Calculated properties

Formula	Space group	Case	Functional	Calculated widest band gap in the vicinity of the Fermi level [eV]	Calculated HOMO-LUMO gap [eV]
CdZn3SnO6	No. 160	neutral oxygen vacancy (next to 1 Zn), 33-atom supercell	r2SCAN	0.843	0.843
Ba2OsH6	Fm-3m	neutral Ba vacancy, 36-atom cell	r2SCAN	2.061	0.000